We ran PBEsol on As-doped Cu Σ5 (310)[001] symmetric tilt grain boundary (fcc) (one solute atom per 0.81 nm²) (remark: only its sign in r2SCAN was checked against measurements) and found that its Δ(2γ_int) per solute atom in the Rice-Wang model, solute in the as-cleaved position (negative = embrittling) is -0.89 eV.

When Sn at the Rh(111)/β-Si3N4(0001) coincidence interface (one solute atom per 1.56 nm², matched at 25:3 surface cells, rotated by 30°, Si3N4 strained by 2% and 2%) is calculated with PBEsol (remark: the same calculation in r2SCAN missed its lab check; an idealized interface, with no sites tried inside the Si3N4; the fracture surfaces are metastable; includes a transfer of charge that parted faces wouldn't have), the Rice-Wang embrittlement energy per solute atom, signed negative for embrittlers and positive for cohesion enhancers, solute ending up on the Si3N4 fracture surface is 0.87 eV.

We ran rev-vdW-DF2 on Sb substituted for Si at the coincidence interface of bilayer graphene on Pnma NiSi(010) (one solute atom per 1.13 nm², matched at 4:21 surface cells, rotated by 12.6°, graphene strained by 2.4% and 1%) (remark: the same calculation in r2SCAN missed its lab check; an idealized interface, with no sites tried inside the graphene) and found that its Rice-Wang embrittlement energy per solute atom, signed negative for embrittlers and positive for cohesion enhancers, solute ending up on the NiSi fracture surface is -0.12 eV.

When P replacing Al at the coincidence-site interface joining the (111) face of Al3Sc to the Si-terminated (111) face of 3C-SiC (one solute atom per 1.16 nm², matched at 4:13 surface cells, rotated by 13.9°, SiC strained by 4.1% and 4.1%) is calculated with PBEsol (remark: the same calculation in r2SCAN missed its lab check; an idealized interface, with no sites tried inside the SiC; the conductor would break within itself first), the Rice-Wang embrittlement energy per solute atom, signed negative for embrittlers and positive for cohesion enhancers, solute ending up on the Al3Sc fracture surface is -0.29 eV.

When Mg segregant at the Ta-terminated Mo(110)/WC-type TaN(0001) coincidence interface (one solute atom per 1.05 nm², matched at 15:14 surface cells, rotated by 0.4°, TaN strained by 1.4% and -0.7%) is calculated with PBEsol (remark: the same calculation in r2SCAN missed its lab check; an idealized interface, with no sites tried inside the TaN), the Rice-Wang embrittlement energy per solute atom, signed negative for embrittlers and positive for cohesion enhancers, solute ending up on the Mo fracture surface is -1.31 eV.

When Ta at the coincidence interface of Cu(111) with two sheets of graphene (one solute atom per 0.66 nm², matched at 12:13 surface cells, rotated by 16.1°, graphene strained by -1.5% and -1.5%) is calculated with RPBE+D4 (remark: the same calculation in r2SCAN missed its lab check; an idealized interface, with no sites tried inside the graphene), the Rice-Wang embrittlement energy per solute atom, signed negative for embrittlers and positive for cohesion enhancers, solute ending up on the Cu fracture surface is 0.08 eV.

We ran RPBE on ruthenium substituted for scandium at the coincidence-site-lattice (CSL) interface of Al3Sc(111) and Ti(0001) (one solute atom per 0.87 nm², matched at 1:4 surface cells, rotated by 0°, Ti strained by -1.6% and -1.6%) (remark: the same calculation in r2SCAN missed its lab check; an idealized interface, with no sites tried inside the Ti; the conductor would break within itself first) and found that its Rice-Wang embrittlement energy per solute atom, signed negative for embrittlers and positive for cohesion enhancers, solute ending up on the Ti fracture surface is 2.10 eV.

We ran PBEsol on Ru_Si substitutional defect at the coincidence-site interface of tetragonal-phase WSi2(110) and Ti-terminated TiN(111) (one solute atom per 0.71 nm², matched at 4:9 surface cells, rotated by 0.2°, TiN strained by 1.2% and 0.4%) (remark: the same calculation in r2SCAN missed its lab check; an idealized interface, with no sites tried inside the TiN; the conductor would break within itself first) and found that its Rice-Wang embrittlement energy per solute atom, signed negative for embrittlers and positive for cohesion enhancers, solute ending up on the WSi2 fracture surface is -0.92 eV.

When a Ge_Cu substitutional defect at the Σ5 (310)[001] symmetric tilt GB in CuAl2 (θ) (one solute atom per 0.91 nm²) is calculated with RPBE (remark: not checked against measurements), the Rice-Wang change in work of separation per solute atom, solute at its most stable site on either fracture surface (negative if embrittling) is -1.16 eV.

When Ru at the coincidence-site interface formed by Ir(111) and wurtzite-type AlN(000-1) with N termination (one solute atom per 0.77 nm², matched at 4:3 surface cells, rotated by 30°, AlN strained by 1% and 1%) is calculated with PBEsol (remark: the same calculation in r2SCAN missed its lab check; an idealized interface, with no sites tried inside the AlN; the fracture surfaces are metastable), the Rice-Wang embrittlement energy per solute atom, signed negative for embrittlers and positive for cohesion enhancers, solute ending up on the Ir fracture surface is -0.04 eV.

We ran PBEsol on Ru substituting on the Si site at the (211) twin interface in C11b-type WSi2 (one solute atom per 0.85 nm²) (remark: not checked against measurements) and found that its Δ(2γ_int) per solute atom in the Rice-Wang model, solute in the as-cleaved position (negative = embrittling) is 1.46 eV.

We ran PBEsol on nickel at the coincidence-lattice interface between Ru(0001) and the N-terminated (0001) face of WC-type TaN (one solute atom per 1.01 nm², matched at 16:13 surface cells, rotated by 13.9°, TaN strained by 2.2% and 2.2%) (remark: the same calculation in r2SCAN missed its lab check; an idealized interface, with no sites tried inside the TaN; the fracture surfaces are metastable) and found that its Rice-Wang embrittlement energy per solute atom, signed negative for embrittlers and positive for cohesion enhancers, solute ending up on the Ru fracture surface is 0.10 eV.

We ran PBEsol on Si at the coherent Ir(111)/Ru(0001) interface (one solute atom per 0.77 nm², matched at 1:1 surface cells, rotated by 0°, Ru strained by 0.5% and 0.5%) (remark: the same calculation in r2SCAN missed its lab check; an idealized interface, with no sites tried inside the Ru; the conductor would break within itself first) and found that its Rice-Wang embrittlement energy per solute atom, signed negative for embrittlers and positive for cohesion enhancers, solute ending up on the Ir fracture surface is -0.83 eV.

We ran r²SCAN on Pd at the Rh/TiN coincidence phase boundary with (111) planes facing each other and Ti-terminated TiN (one solute atom per 1.00 nm², matched at 16:13 surface cells, rotated by 13.9°, TiN strained by -0.4% and -0.4%) (remark: this method missed its lab check; an idealized interface, with no sites tried inside the TiN; the conductor would break within itself first) and found that its Rice-Wang embrittlement energy per solute atom, signed negative for embrittlers and positive for cohesion enhancers, solute ending up on the Rh fracture surface is -0.30 eV and its ΔW_sep per unit area, solute staying with the Rh slab on separation is -0.05 J/m².

We ran RPBE on Rh (fcc) sigma-3 (112)[1-10] symmetric tilt grain boundary containing Ge (one solute atom per 0.71 nm²) (remark: only its sign in r2SCAN was checked against measurements) and found that its Rice-Wang change in work of separation per solute atom, solute at its most stable site on either fracture surface (negative if embrittling) is -0.90 eV.

We ran r2SCAN+rVV10 on interstitial F at the coincidence interface of tetragonal MoSi2(110) with two sheets of graphene (one solute atom per 0.71 nm², matched at 4:13 surface cells, rotated by 13.9°, graphene strained by 2.1% and 1.8%) (remark: the same calculation in r2SCAN missed its lab check; an idealized interface, with no sites tried inside the graphene) and found that its Rice-Wang embrittlement energy per solute atom, signed negative for embrittlers and positive for cohesion enhancers, solute ending up on the MoSi2 fracture surface is -0.69 eV and its change in work of separation per unit area, solute on the MoSi2 fracture surface is -0.16 J/m².